| crystal | symmetry | case | theory | remark | result |
|---|---|---|---|---|---|
| orthorhombic Mo2C (dimolybdenum carbide) | No. 60 | Li on the Mo site | optB86b-vdW on r2SCAN geometries | not checked against measurements | heat of solution of lithium (references: bulk Li and bulk Mo) 0.80 eV |
| low-density a-InGaZnO4 (ρ = 5.24 g/cm³) | - | In atom (neighbours O at 2.11, 2.11, 2.12, 2.24 and 2.39 Å; nearest metal Ga at 2.87 Å; 4.89 Å from the defect) at an O vacancy holding one H (charge 0; as H on metal; the missing O was bonded to 1 In, 1 Ga and 1 Zn; nearest metals In at 1.5 Å, Ga at 1.8 Å, Zn at 2.2 Å, Zn at 3.4 Å and Zn at 3.5 Å) | HSE06 on r2SCAN geometries | not checked against measurements; a learned potential made the glass; this method's Ga and In couplings were 30 to 70% too small in two measured radicals; the isotropic part lacks core polarization; this form is never the stable one in HSE06 | ¹¹⁵In Fermi contact hyperfine coupling 183 MHz; smallest-magnitude principal value of the ¹¹⁵In hyperfine tensor 179 MHz; ¹¹⁵In A-tensor principal value (middle by absolute value) 180 MHz; largest-magnitude eigenvalue of the In-115 hyperfine matrix 190 MHz |
| cubic TiC (titanium monocarbide) | No. 225 | V_Ti–Ar complex | RPBE on rescaled r2SCAN geometries | not checked against measurements; the lowest interstitial has a host atom off its site, which may take a high barrier to reach; the lone vacancy reconstructs, with host C displaced off the lattice sites | log10 of the vacancy-to-host-atom ratio at which half of the argon is trapped at 100 °C -50.6; log10 of the vacancy-to-host-atom ratio at which half of the argon is trapped at 400 °C -27.9; log10 of the vacancy-to-host-atom ratio at which half of the argon is trapped at 800 °C -17.3 |
| Si(NHSiH3)(NH2)2-NH2 + 2 HF reaction in water (Si–N cleavage, silicon nitride cluster model) | - | 3 additional explicit water molecules, 1 M preassociated etchant, associative pathway | ωB97M-V/SMD//B3LYP-D4 | this method missed its lab check | Gibbs free energy of the product complex relative to the separated reactants at 25 °C -127.9 kJ/mol |
| amorphous Al2O3 on amorphous SiO2 | - | O vacancy with added 2 H (charge +2; 1.8 Å into the amorphous Al2O3 from the interface; nearest its centre are O at 1.3 Å, H at 1.3 Å and Al at 1.9 Å) in a stack | PBEsol on HSE06 geometries | atoms' shifts narrowly missed their lab check; one small model of the interface; includes a wider rearrangement of the stack | defect-induced initial-state ΔEB(Al 2p) for one atom at a distance of 2.5 Å from the defect center 1.71 eV; defect-induced initial-state ΔEB(O 1s) for one atom at a distance of 2.6 Å from the defect center 2.42 eV; initial-state O 1s core-electron binding energy shift (ΔCEBE) induced by the defect on one atom lying 2.7 Å from its centre, the lower in value of 2 classes at that radius 0.95 eV; defect-induced O 1s XPS binding energy shift in the initial-state approximation for the one atom of the higher-valued of 2 types located 2.7 Å from the center of the defect 1.62 eV; defect-induced initial-state ΔEB(O 1s) for one atom at a distance of 2.8 Å from the defect center 1.10 eV; defect-induced initial-state ΔEB(O 1s) for one atom at a distance of 3.1 Å from the defect center 1.24 eV |
| N on Si's site near the interface of pseudomorphic Si0.75Ge0.25 on Si(001) | - | at a depth of 0.3 Å in the Si from interface 1 | TASK | one site in one model; the same calculation in HSE06 missed its lab check | Fermi level position above the Si0.75Ge0.25 VBM where the stable charge state changes between 0 and -1 0.52 eV |
| clean Si0.75Ge0.25(001) with the 2×1 reconstruction | - | band of the symmetric As-H stretch of AsH2 bonded to Si (one mode per cell) at the reacting site after the step AsH3(g) → AsH2* + H* (at the two atoms of one dimer (bare Si and bare Si)), cell area 2.4 nm² | rev-vdW-DF2 | the product may have lower forms | harmonic frequency 2037 cm⁻¹ |
| amorphous phase of In-Ga-Zn-O with 1:4:1 cation stoichiometry | - | Ga atom (bonded to 4 O; 3.33 Å from the defect) at an O vacancy holding one H (charge +1; as H on metal; the missing O was bonded to 2 Ga and 1 Zn; nearest metals Zn at 1.6 Å, Ga at 1.7 Å, Ga at 3.1 Å, Ga at 3.1 Å and Ga at 3.3 Å) | DFT (r2SCAN) | such values missed their lab check; a learned potential made the glass | ⁷¹Ga quadrupolar coupling constant C_Q -25.5 MHz; quadrupole asymmetry parameter η 0.52 |